Simulation summary

Task: estimate the DFT (PBEsol) result for the AgPdMn$_{2}$As$_{2}$ (001) surface in P$\bar{4}$m2, no. 115 (6.5 Å slab) (remark: not the ground state).
Answer: surface energy 0.72 J m⁻²

Q: What does PET-OMAD-S (machine-learned potential) give for a neutral Pb vacancy in Pb2SSe in R-3m (28-atom cell, from the pure elements)?
A: The energy of formation is 1.76 eV.

Q: What does DFT (PBE) give for a neutral Nb vacancy in NbP in I41md (36-atom cell)?
A: The mean outward displacement of first-shell atoms from the defect site is -0.022 Å and the displacement d$_{max}$ of the most displaced host atom is 0.062 Å.

Task: estimate the MACE-MPA-0 (machine-learned potential) result for the MgZnO$_{2}$ (100) surface in Ama2, no. 40 (8.2 Å slab).
Answer: surface energy 1.31 J m⁻²